Compound; Case; Theory; Remark; Thermodynamically stable charge state with E_F at the 4H-SiC valence band maximum [e]; Stable defect charge in the n-type limit (E_F = E_CBM) of 4H-SiC [e]
interstitial H near the interface of SiO2 on the polar faces of 4H-SiC; 1.2 Å into the amorphous SiO2 from interface 1, the Si face, (0001), of 4H-SiC against SiO2, bonded to 1 C at charge +2, bonded to 1 Si at charge -1; HSE06; "one site in one model; shallow levels aren't counted; includes a wider rearrangement of the stack"; 1; -1